Calculated properties

orthorhombic yttrium hydride YH3 in Pmmn, No. 59 by HSE06 → density 4.367 g/cm^3, mean nearest-neighbour distance 2.135 Å, cell parameter a 3.716 Å, lattice parameter b 4.741 Å, length of lattice vector c 3.968 Å, average nearest-neighbor distance at the 10-coordinate H site 2.293 Å; vs expt.: YH3 (hexagonal, P-3c1): density = 3.946 g/cm³
orthorhombic intermetallic MnCo2Pd4Pt in Fmm2, No. 42 by r²SCAN → density 11.58 g/cm^3, mean nearest-neighbour distance 2.681 Å, cell parameter a 5.445 Å, lattice parameter b 8.874 Å, length of lattice vector c 9.418 Å, average nearest-neighbor distance at the 12-coordinate Pd site 2.723 Å